Calculated properties

According to PBEsol, Pd9InSn2 (space group P-3m1) has an enthalpy of formation of -0.51 eV atom⁻¹.

At the LDA level, Ca2La4Pb2ON (space group I4/mmm) (remark: doubtful: it includes the strain energy of another functional's geometry) shows an enthalpy of formation of -1.37 eV atom⁻¹.

According to HSE06, PbSn5Te6 (space group C2/m) has an enthalpy of formation of -0.30 eV atom⁻¹.

According to SevenNet-l3i5 (machine-learned potential), InAl4Sb2P3 (space group Cm) has an enthalpy of formation of -0.36 eV atom⁻¹.

According to vdW-DF-cx, InBiO4 (space group Cmcm) has an enthalpy of formation of -1.03 eV atom⁻¹.

At the r2SCAN level, Ba2Ir2Zn (space group R-3m) shows an enthalpy of formation of -0.29 eV atom⁻¹.

At the r2SCAN level, Ti2FeB6 (space group R-3m) shows an enthalpy of formation of -0.69 eV atom⁻¹.

At the LDA level, Ba2Mg (space group I4/mmm) (remark: doubtful: it relaxed to a cell whose proportions differ from the given one's by over 8%) shows an enthalpy of formation of -0.06 eV atom⁻¹.

At the optB88-vdW level, YZrSb (space group P4/nmm) shows an enthalpy of formation of -0.84 eV atom⁻¹.

According to r2SCAN+rVV10, ScHfRuNi (space group F-43m) has an enthalpy of formation of -0.60 eV atom⁻¹.

According to optB88-vdW, AlB2-type YB2 has an enthalpy of formation of -0.71 eV atom⁻¹.

At the AM05 level, TiRuCN (space group P-3m1) (remark: doubtful: it includes the strain energy of another functional's geometry) shows an enthalpy of formation of -0.33 eV atom⁻¹.

At the r2SCAN+SOC level, SrRhGa6 (space group P4/mmm) shows an enthalpy of formation of -0.50 eV atom⁻¹.

At the BEEF-vdW level, CsRbLi3I5 (space group Cm) shows an enthalpy of formation of -1.54 eV atom⁻¹.

At the LDA level, Ti3Pb (space group P63/mmc) shows an enthalpy of formation of -0.16 eV atom⁻¹.

At the OFR2 level, SrMg6Al2 (space group P4/mmm) shows an enthalpy of formation of -0.08 eV atom⁻¹.